First-principles data

Task: estimate the DD-PBE0 on HSE06 geometries result for Ag on Si's site in β-Si3N4 (P63/m) (charge -2, spin 1/2, about Cs symmetry, nucleus: Ag with 4 N at 2.04 to 2.09 Å, part of the defect and with the most spin) (remark: transition-metal guests' couplings missed their lab check; the orbital term is left out, and may be large).
Answer: isotropic ¹⁰⁷Ag hyperfine coupling a 69.7 MHz and axial ¹⁰⁷Ag hyperfine coupling b (A∥ = a + 2b) -32.3 MHz